Simulation summary

When AlGaN2 (P3m1, #156) (biaxially strained by +1% in the (11-20) plane) is calculated with SevenNet-0 (machine-learned potential), the wavenumber of the lowest-lying optical phonon at the Brillouin zone centre (negative if imaginary) is 178.2 cm⁻¹.
We ran WC on rock-salt SSc (biaxially strained by +1% in the (001) plane) and found that its wavenumber of the lowest-lying optical phonon at the Brillouin zone centre (negative if imaginary) is 303.6 cm⁻¹.
We ran PET-OMat-S (machine-learned potential) on HfSi4VW2 (Pm, #6) and found that its wavenumber of the lowest-lying optical phonon at the Brillouin zone centre (negative if imaginary) is 76.52 cm⁻¹.
We ran DFT (PBE) on CsNbO3 (Amm2, #38) and found that its wavenumber of the lowest-lying optical phonon at the Brillouin zone centre (negative if imaginary) is 71.12 cm⁻¹, its mean high-frequency relative permittivity is 3.404 and its directionally averaged long-wavelength refractive index is 1.845.
We ran DFT (PBE) on ScTa (P4/mmm, #123) and found that its wavenumber of the lowest-lying optical phonon at the Brillouin zone centre (negative if imaginary) is 42.33 cm⁻¹.
We ran DFT (PBE) on zinc-blende GaN (under uniaxial strain of +1.5% in the [111] direction) and found that its wavenumber of the lowest-lying optical phonon at the Brillouin zone centre (negative if imaginary) is 496.2 cm⁻¹, its mean high-frequency relative permittivity is 6.229 and its directionally averaged long-wavelength refractive index is 2.496. Measurements on unstrained GaN (zinc blende, F-43m) find an electronic permittivity of 5.35 (single crystal, 300 K). Measurements on unstrained GaN (zincblende, F-43m) find a refractive index of 2.25 (at 1550 nm).
When AsBGaSb (R3m, #160) is calculated with PET-OMat-S (machine-learned potential), the wavenumber of the lowest-lying optical phonon at the Brillouin zone centre (negative if imaginary) is 30.53 cm⁻¹.
We ran SevenNet-0 (machine-learned potential) on Ga2InO6Y (R32, #155) and found that its wavenumber of the lowest-lying optical phonon at the Brillouin zone centre (negative if imaginary) is -155.5 cm⁻¹.
When Si2N2O (Cmc21) is calculated with DFT (LDA), the wavenumber of the lowest-lying optical phonon at the Brillouin zone centre (negative if imaginary) is 175.5 cm⁻¹, the mean high-frequency relative permittivity is 3.367 and the directionally averaged long-wavelength refractive index is 1.835. Experimentally, it has a refractive index of 1.85 (sinoite, at 589 nm, greatest principal value).
We ran DFT (PBEsol) on CoAl3 (P4/mmm) (+1.6% biaxial strain in the (001) plane) and found that its wavenumber of the lowest-lying optical phonon at the Brillouin zone centre (negative if imaginary) is 104.1 cm⁻¹.
When rhombohedral Sb2Se3 (R-3m) is calculated with PBE+D3(BJ), the wavenumber of the lowest-lying optical phonon at the Brillouin zone centre (negative if imaginary) is 54.54 cm⁻¹.
We ran EAM (force field) on CoNi2Pd (I-4m2, #119) and found that its wavenumber of the lowest-lying optical phonon at the Brillouin zone centre (negative if imaginary) is 161.0 cm⁻¹.
We ran PBE+D3(BJ) on S2W (P6_3/mmc, #194) (under an applied pressure of 1 GPa) and found that its wavenumber of the lowest-lying optical phonon at the Brillouin zone centre (negative if imaginary) is 33.40 cm⁻¹ and its mean high-frequency relative permittivity is 11.86. When S2W (3R, R3m) at ambient pressure is measured, the electronic permittivity is 6.8 (along c, 77 K, derived from reflectance at 0.83 um, liquid-nitrogen temperature).
We ran BLYP on O3W (Pm-3m, #221) (+1.5% biaxial strain in (001), no Poisson relaxation) and found that its wavenumber of the lowest-lying optical phonon at the Brillouin zone centre (negative if imaginary) is -348.6 cm⁻¹.
When hexagonal WC (P-6m2) (-4.5% biaxial strain in the (0001) plane) is calculated with DFT (PBEsol), the wavenumber of the lowest-lying optical phonon at the Brillouin zone centre (negative if imaginary) is 625.0 cm⁻¹.
We ran PET-OMat-S (machine-learned potential) on Al7Cu2Ru5 (P4/mmm, #123) and found that its wavenumber of the lowest-lying optical phonon at the Brillouin zone centre (negative if imaginary) is 59.15 cm⁻¹.
We ran SCAN on Heusler Li2NaSb (remark: doubtful) and found that its wavenumber of the lowest-lying optical phonon at the Brillouin zone centre (negative if imaginary) is 155.8 cm⁻¹.
When W5HfCN5 (P3m1) is calculated with PET-OMAD-S (machine-learned potential), the wavenumber of the lowest-lying optical phonon at the Brillouin zone centre (negative if imaginary) is 32.88 cm⁻¹.
When IrSn2 (Fm-3m) is calculated with revPBE, the wavenumber of the lowest-lying optical phonon at the Brillouin zone centre (negative if imaginary) is 136.7 cm⁻¹.
We ran SevenNet-l3i5 (machine-learned potential) on Ge2Hf3Si2Zr (Pm, #6) and found that its wavenumber of the lowest-lying optical phonon at the Brillouin zone centre (negative if imaginary) is 73.78 cm⁻¹.
We ran DFT (PBEsol) on an atomically thin sheet of Bi2S3 and found that its wavenumber of the lowest-lying optical phonon at the Brillouin zone centre (negative if imaginary) is 33.73 cm⁻¹.
When InLiTe2 (P3m1, #156) (biaxially strained by +1.5% in the (0001) plane) is calculated with DFT (PBEsol), the wavenumber of the lowest-lying optical phonon at the Brillouin zone centre (negative if imaginary) is 33.89 cm⁻¹.
When CPbPtSn (P3m1, #156) is calculated with MACE-MPA-0 (machine-learned potential), the wavenumber of the lowest-lying optical phonon at the Brillouin zone centre (negative if imaginary) is 14.61 cm⁻¹.
When MoW (Cmmm, #65) (biaxially strained by -3.6% in the (001) plane) is calculated with DFT (PBE), the wavenumber of the lowest-lying optical phonon at the Brillouin zone centre (negative if imaginary) is 139.3 cm⁻¹.
When zinc-blende AsIn (biaxially strained by -1.6% in the (001) plane) is calculated with DFT (LDA), the wavenumber of the lowest-lying optical phonon at the Brillouin zone centre (negative if imaginary) is 217.8 cm⁻¹.
When GeN2Zn (R3m, #160) (biaxially strained by -0.8% in the (0001) plane) is calculated with DFT (PBEsol), the wavenumber of the lowest-lying optical phonon at the Brillouin zone centre (negative if imaginary) is 118.1 cm⁻¹.
We ran PBE+D3(BJ) on Ti2SSe3 (P3m1) and found that its wavenumber of the lowest-lying optical phonon at the Brillouin zone centre (negative if imaginary) is 22.71 cm⁻¹.
We ran DFT (LDA) on alpha-O2Pt (P-3m1, #164) (biaxially strained by +2.4% in the (0001) plane) and found that its wavenumber of the lowest-lying optical phonon at the Brillouin zone centre (negative if imaginary) is 502.2 cm⁻¹.
When CuInSe4Zn2 (I-42m, #121) (under an applied pressure of 2 GPa) is calculated with DFT (PBE), the wavenumber of the lowest-lying optical phonon at the Brillouin zone centre (negative if imaginary) is 59.32 cm⁻¹.
We ran DFT (PBEsol) on MgCdZnO3 (P3m1) (+1% biaxial strain in the (0001) plane, other dimensions held) and found that its wavenumber of the lowest-lying optical phonon at the Brillouin zone centre (negative if imaginary) is 35.13 cm⁻¹.
When K2NbO6Sb (Fm-3m, #225) is calculated with DFT (PBE), the wavenumber of the lowest-lying optical phonon at the Brillouin zone centre (negative if imaginary) is 146.2 cm⁻¹, the mean high-frequency relative permittivity is 4.923, the directionally averaged long-wavelength refractive index is 2.219 and the birefringence (ne − no) is 0.000.
When rock-salt ClNa (Fm-3m, #225) (under uniaxial strain of +1% in the [001] direction) is calculated with PET-MAD-S 1.6 (machine-learned potential), the wavenumber of the lowest-lying optical phonon at the Brillouin zone centre (negative if imaginary) is 158.4 cm⁻¹.